LDA run on Hf8AlPb3 [P422, No. 89] (remark: doubtful: it includes the strain energy of another functional's geometry) finished: ΔE_mix vs. I4/mcm Hf2Pb and I4/mcm Hf2Al = -32.09 meV/atom
PBEsol run on Hf4AlPb [I422, No. 97] (remark: doubtful) finished: ΔE_mix vs. I4/mcm Hf2Pb and I4/mcm Hf2Al = -22.30 meV/atom